Computed values

Formula & Symmetry & System & Method & Mean outward displacement of first-shell atoms from the defect site [angstrom] & Largest displacement of a host atom [angstrom] \\
\hline
BaRh2F12 & P-1 & neutral F monovacancy (site 5 of 6), 30-atom cell & r²SCAN+D3(BJ) & 0.104 & 0.351 \\